First-principles data

Rh5HfSc2B2 in P4/mbm / r2SCAN / density of states at the Fermi level with spin-orbit coupling 0.19 per eV per atom / binding energy per atom relative to free atoms (SOC included) 6.21 eV/atom
CaCoAgGe in P4/nmm / r2SCAN / cobalt 3d occupation number per atom 8.0 / centre of gravity of the occupied Co 3d states with respect to the Fermi energy -1.88 eV / silver 4d occupation number per atom 9.9 / centre of gravity of the occupied Ag 4d states with respect to the Fermi energy -4.94 eV / germanium 4s occupation number per atom 1.6 / centre of gravity of the occupied Ge 4s states with respect to the Fermi energy -9.06 eV
YP5O14 in P1 / r2SCAN / me* at 8° from [1−11] 0.55 m₀ / electron effective mass perpendicular to that direction 0.57 m₀
AgPtRhBa6 in P-31c / r2SCAN / interstitial electron count per f.u. 0.09
Y8SiTe3S3 in R-3m / r²SCAN+rVV10 / CIELAB lightness L* 67 / CIELAB a* 2 / b* coordinate in CIELAB colour space 10 / CIELAB chroma C* 10
Au4In3Sn in Pmm2 / r2SCAN / computed band gap 0.00 eV
FeBON in P4/nmm / r2SCAN / average partial charge on iron by Bader partitioning 0.91 e / average partial charge on boron by Bader partitioning 2.28 e / average partial charge on oxygen by Bader partitioning -1.52 e / average partial charge on nitrogen by Bader partitioning -1.67 e
Fe2MgCsI8 in P1 / r²SCAN+U+rVV10 / mean-field ordering temperature 19 K / Curie–Weiss θ -42 K / magnon energy bandwidth 3.6 meV / maximum spin wave speed c_max 1.3 km s⁻¹